According to r2SCAN+rVV10, a single silicon atom on the (111) face of copper (remark: not checked against measurements) has an adatom binding energy relative to the free atom (negative = bound) of -4.114 eV.